DFT results

crystal; space group; theory; average interband ε_2 from 800 to 2500 nm; spectrally averaged (700–1350 nm) volume-normalised absorption of a small nanosphere in water [μm² per μm³]; spectrally averaged (400–700 nm) volume-normalised absorption of a small nanosphere in water [μm² per μm³]
Ti5N6; C2/m; r²SCAN; 8.4; 15.1; 13.4
Na3Pd; Pnma; r²SCAN; 21.6; 8.1; 60.9
Na2PtIn; P63/mmc; r²SCAN; 10.5; 12.2; 28.3
Zr4Mo; P-1; r²SCAN; 56.1; 4.2; 13.4
GeSbTe; P-3m1; r2SCAN+rVV10; 29.6; 2.5; 8.2
Rh2Ir; Immm; r²SCAN; 79.0; 1.6; 6.3
Fe2P-type Pd2Ge; -; r²SCAN; 20.2; 5.9; 15.0
Y4BiPdSe3; R3m; r2SCAN+rVV10; 26.6; 12.1; 24.6
TiW7; Im-3m; r²SCAN; 36.3; 4.1; 11.8
β-LiPb; Pm-3m; r²SCAN; 10.7; 0.4; 6.4
Sc2InS4; Fd-3m; r²SCAN; 4.4; 12.1; 4.1
NbMo2Ga; P42/mmc; r²SCAN; 59.5; 3.5; 8.9